DFT results

MgRu<sub>2</sub>O<sub>6</sub> (space group P4<sub>2</sub>/mnm) by r²SCAN => one-dimensional rms displacement of Mg atoms at 0 K 0.049 Å, one-dimensional rms displacement of Ru atoms at 0 K 0.029 Å, one-dimensional rms displacement of O atoms at 0 K 0.053 Å
NaMn(SCN)3·3H2O (space group P-3) by r2SCAN+rVV10 => one-dimensional rms displacement of S atoms at 0 K 0.065 Å
WCoCa2O6 (space group P2_1/c, no. 14) by r2SCAN+U => one-dimensional rms displacement of Ca atoms at 0 K 0.048 Å, one-dimensional rms displacement of Co atoms at 0 K 0.040 Å, one-dimensional rms displacement of W atoms at 0 K 0.027 Å, one-dimensional rms displacement of O atoms at 0 K 0.056 Å
Ca<sub>2</sub>RuO<sub>4</sub> (space group Pbca) by r²SCAN => one-dimensional rms displacement of Ca atoms at 0 K 0.048 Å, one-dimensional rms displacement of Ru atoms at 0 K 0.031 Å, one-dimensional rms displacement of O atoms at 0 K 0.057 Å
SrNiGe<sub>2</sub> (space group Cmcm) by r²SCAN => one-dimensional rms displacement of Sr atoms at 0 K 0.041 Å, one-dimensional rms displacement of Ni atoms at 0 K 0.045 Å, one-dimensional rms displacement of Ge atoms at 0 K 0.043 Å
Ga2AlCrS6 (space group C2/c) by r²SCAN => one-dimensional rms displacement of Ga atoms at 0 K 0.042 Å, one-dimensional rms displacement of Al atoms at 0 K 0.053 Å, one-dimensional rms displacement of Cr atoms at 0 K 0.041 Å, one-dimensional rms displacement of S atoms at 0 K 0.051 Å
MgCrF<sub>4</sub> (space group C2/c) by r2SCAN+U => one-dimensional rms displacement of Mg atoms at 0 K 0.052 Å, one-dimensional rms displacement of Cr atoms at 0 K 0.046 Å, one-dimensional rms displacement of F atoms at 0 K 0.063 Å
CaMgZnF<sub>6</sub> (space group P-31c) by r²SCAN => one-dimensional rms displacement of Ca atoms at 0 K 0.048 Å, one-dimensional rms displacement of Mg atoms at 0 K 0.052 Å, one-dimensional rms displacement of Zn atoms at 0 K 0.043 Å, one-dimensional rms displacement of F atoms at 0 K 0.063 Å